crystal  symmetry  case  theory  remark  result
InGaZnO₄ in a low-density amorphous state at 4.75 g/cm³  -  In atom (bonded to 5 O at 2.03 to 2.28 Å), quenched, defect-free, sample ID 1  r²SCAN with semicore states  such values missed their lab check, which had only other elements; a learned potential made the glass  nuclear quadrupole interaction constant C_Q(¹¹⁵In) 265 MHz
atomic Cl adsorbed on Si-terminated Mo3Si(110)  -  -  rev-vdW-DF2  -  change in zero-point energy upon adsorption 0.03 eV; net adsorbate charge (Bader partitioning of the electron density) -0.67 e; work function change upon adsorption at one adsorbate per 1.35 nm² 0.14 eV; upper end of the adsorbate's harmonic vibrational spectrum 233 cm-1
Al substituting for Zr in a TiN(001)/monoclinic ZrO₂(010)/TiN(001) stack carrying 5.5 extra O atoms per nm²  -  in monoclinic ZrO₂, 3.4 Å from the outermost electrode layer at interface 1, site with 7 O nearest neighbours, areal density 9.2×10¹³ cm⁻²  r2SCAN meta-GGA  one site in one model; the defect moves or rebonds away from this site; includes a wider rearrangement of the stack; not checked against measurements  E_form at the electrode's E_F, chemical potentials from fcc Al and hcp Zr 1.69 eV
2-atom iridium nucleus on the clean α-Al₂O₃(0001) surface  -  most stable structure located, not reacted with the substrate  DFT (PBEsol)  the same calculation in r2SCAN+rVV10 missed its lab check; the flat form isn't level  energy gain per atom on clustering of isolated adatoms (positive if clustering is favourable) 1.77 eV; E_detach (one atom to an isolated adatom) 3.53 eV; formation energy per metal atom (reference: bulk metal) 4.09 eV; per-atom atomization energy of the supported cluster, to free atoms and the bare surface 4.29 eV
tetragonal SrTiO₃  I4/mcm, no. 140  Al_{Ti}, charge 0, spin 1/2, about C1 symmetry, nucleus: O with 1 Al at 1.91 Å, 1 Ti at 1.91 Å and 3 Sr at 2.74 to 2.78 Å, 2.62 Å from the atom with the most spin  r²SCAN on HSE06 geometries  this charge is never the stable one; some of the distortion may be the host's own; the sign means little, as η is near 1  nuclear quadrupole coupling constant of ¹⁷O 1.60 MHz
Ba-alloyed SrTiO₃ perovskite with 4 Ba on the Sr sublattice per 8 formula units  -  one quasi-random cell, (111) film at +2% biaxial strain, space group Cc, pseudocubic axes a ≤ b ≤ c, single domain at 0 K and fixed strain  DFT-LDA  the same calculation in r2SCAN+rVV10 missed its lab check; for one orientation of the dopants; the cell is polar, so this may be a frozen ferroelectric's response; omits the quantum motion that keeps real SrTiO3 non-polar  average static permittivity ⟨ε_s⟩ 91.3; static k value in the film thickness direction 78.4; static relative permittivity along the a axis 105; b-axis static k value 105; c-axis static dielectric constant 64.7
amorphous SiO₂ with 4.1 OH/nm²  -  methoxo(methyl)bis(methylcyclopentadienyl)hafnium adsorbed on a full inhibitor layer of acetic acid (bound by AcOH + OH* → C2H3O2* + H2O; 3.4 per nm²), surface cell area 1.45 nm²  optB88-vdW//r²SCAN+rVV10  not checked against measurements; one patch of a glass that a learned potential made; the slab has a lower form  adsorption energy of the intact molecule, negative when bound -1.13 eV
W(CO)₆ on tetragonal WSi₂(112) with Si termination  -  -  r²SCAN+rVV10//rev-vdW-DF2  the same calculation in rev-vdW-DF2 missed its lab check on binding energies  ΔG of adsorption at 200 °C and a pressure of 10 Pa, harmonic adsorbate model 0.49 eV; ΔG of adsorption at 300 °C and a pressure of 10 Pa, harmonic adsorbate model 0.79 eV; ΔG of adsorption at 400 °C and a pressure of 10 Pa, harmonic adsorbate model 1.08 eV
isolated Se⁰–W⁰ atom pair  -  zero of energy at infinitely separated atoms, lowest electronic state obtained  scalar-relativistic Hartree-Fock  not checked against measurements; lacks spin-orbit coupling, which matters here  interaction potential at an internuclear distance of 1 Å 201.6 eV; interaction potential at an internuclear distance of 1.1 Å 130.8 eV; interaction potential at an internuclear distance of 1.2 Å 86.08 eV; interaction potential at an internuclear distance of 1.3 Å 56.61 eV; interaction potential at an internuclear distance of 1.4 Å 36.32 eV; interaction potential at an internuclear distance of 1.5 Å 22.97 eV
monoclinic HfO₂  P2₁/c, no. 14  Os_{Hf}, M_tot = 2 μ_B at q = +2, M_tot = 3 μ_B at q = +1  HSE06 hybrid DFT  a lower electronic state was found; the carrier changes its orbital on the way; the host also self-traps holes; such barriers missed their lab check, and real ones can be far lower  E_b (Marcus), hole capture, q = +1 0.01 eV
(111) surface of silicon with every outermost atom terminated by a single hydrogen atom  -  etch step (*Si)3Si• + NF3(g) → (*Si)3SiF + NF2(g) (the dangling bond taking F from NF3), cell area 1.15 nm²  RPBE//r²SCAN+rVV10  not checked against measurements  adsorption energy E_ads before reaction (negative = exothermic) 0.15 eV; relative energy of the separated products (separated reactants = 0) -3.00 eV; ΔE (separated reactants → adsorbed products) -2.93 eV; desorption energy E_des of the volatile product -0.07 eV
Si₂N₂O  Cmc2₁, no. 36  (Hᵢ–Hᵢ) defect complex, charge +1, spin 1/2, about C1 symmetry, nucleus: H with 1 H at 1.52 Å, part of the defect and with the most spin  HSE06 hybrid DFT  this charge is never the stable one  ¹H isotropic hyperfine coupling constant 1360 MHz; ¹H anisotropic hyperfine constant b (A∥ = a + 2b) 3.97 MHz; integrated spin magnetization in the atom's Voronoi volume 0.754 electrons; s contribution to the site's PAW-sphere spin magnetisation 0.364 electrons; net p-electron spin within the atom's projector augmented-wave sphere 0.001 electrons
CF₄/anatase-TiO₂(101), clean surface  -  associative (non-dissociative) adsorption at 0.86 nm⁻²  RPBE-D3//r²SCAN+rVV10  not checked against measurements  adsorption energy E_ads (negative = exothermic) -0.12 eV
asymmetric CSL grain boundary in bcc Mo (Σ = 27, 35.4°, (1 4̄ 1)/(1̄1 4̄ 5)) with an C interstitial  -  stability rank 7 (of 67 sites, from the most stable down) by ML interatomic potential, 0.79 solute atoms per nm² of area  r²SCAN + Landauer transport  this method missed its lab check on pure metals' clean boundaries  Δγ_GB (specific resistance change from the clean GB) 0.045 fΩ m²; specific resistance 0.989 fΩ m²; ⟨R⟩ for electrons impinging from the (1 4̄ 1) grain 55.0 %; ⟨R⟩ for electrons impinging from the (1̄1 4̄ 5) grain 54.3 %; Landauer conductance per unit cross-sectional area 0.5527 ×10¹⁵ S/m²
isolated Ni⁰–Y⁰ atom pair  -  sign convention: + for a positive Y end, state: lowest found  scalar-relativistic r²SCAN  -  dipole moment at a separation of 2 Å 2.01 D
gas-phase dissociative ionization e⁻ + AlMe2(SiMe3) → AlMe(SiMe3) + CH3⁺ + 2 e⁻  -  -  PBE0-D3(BJ)//ωB97X-D3(BJ)  not checked against measurements  thermodynamic threshold energy at 0 K 13.25 eV